Calculated properties

According to DFT-PBEsol, ordered MgSn0.5Si0.5As2 (space group I-4, #82) has a directionally averaged hole effective mass (harmonic mean) of 0.236 m_0, a Hill shear modulus of 24.10 GPa, a Hill Young's modulus E_H of 63.30 GPa, a Γ-point frequency of the computational cell's topmost phonon branch of 377.3 cm^-1, a mixing energy relative to MgSiAs2 and MgSnAs2 in the I-42d structure of 2.436 meV/atom and a Poisson's ratio (Voigt–Reuss–Hill average) of 0.313.
At the DFT-r2SCAN level, K4Pd2TeSe3 (space group Cm) (remark: doubtful) shows a directionally averaged hole effective mass (harmonic mean) of 1.561 m_0.
According to SG4, ZrGeSSe3 (space group Cmc21, #36) has a directionally averaged hole effective mass (harmonic mean) of 0.557 m_0.
According to vdW-DF-cx, La2OSe2 (space group Cmcm, #63) has a directionally averaged hole effective mass (harmonic mean) of 0.652 m_0.